Simulation summary

Rb2SnTeSe2 (P-1, No. 2) was studied in r2SCAN+rVV10, where its atomic volume equals 38 Å3/atom.

Within r2SCAN+rVV10, CaBr4 (P-1, No. 2) is found to have an atomic volume of 31 Å3/atom.